DFT results

| Crystal | Symmetry | Theory | Result |
|---|---|---|---|
| copper gold gallium telluride Cu2AuGaTe4 | I-42m | r2SCAN+rVV10 | elastic constant (C11) 67.8 GPa; elastic constant (C12) 61.9 GPa; elastic constant (C13) 55.7 GPa; elastic constant (C33) 73.3 GPa; elastic constant (C44) 16.5 GPa; elastic constant (C66) 24.6 GPa |
| La2RhIrP2O2 | P-4m2 | r²SCAN | bulk modulus 108 GPa |